{"formula": "monoclinic HfO2", "sg": "P21/c", "case": "Cr on Hf's site, charge +1, spin 1/2, about C1 symmetry, nucleus: Hf with 7 O at 2.02 to 2.25 Å, 3.1 Å from the atom with the most spin", "xc": "PBEsol on HSE06 geometries", "remark": "hardly checked against measurements for such a metal; the isotropic part lacks core polarization", "isotropic component of the ¹⁷⁷Hf hyperfine tensor [MHz]": 38.1, "b(¹⁷⁷Hf) in A∥ = a + 2b [MHz]": 2.30}